Calculated properties

- an O vacancy with added 2 H near the interface of amorphous HfO2 on amorphous SiO2, 5.5 Å into the amorphous HfO2 from interface 1: HSE (remark: one site in one model; a metastable level; the passivant doesn't stay bonded at the defect; this method missed its lab check) transition level above valence band of amorphous HfO2 (+4/+3) 3.98 eV, transition level above valence band of amorphous HfO2 (+3/+2) 1.88 eV
- O_i near the a-HfO₂/a-Al₂O₃ interface, layer: amorphous HfO₂, distance from interface 1: 5.8 Å, bonded atoms: 3 Hf + 1 O (charge +2), 4 Hf (charge -2): HSE (remark: one site in one model; a metastable level; the glass itself may hold the carrier; this method missed its lab check) transition level above valence band of amorphous HfO2 (+1/0) 0.89 eV, transition level below conduction band of amorphous HfO2 (+1/0) 4.66 eV, transition level above valence band of amorphous Al2O3 (+1/0) 1.07 eV, transition level below conduction band of amorphous Al2O3 (+1/0) 4.37 eV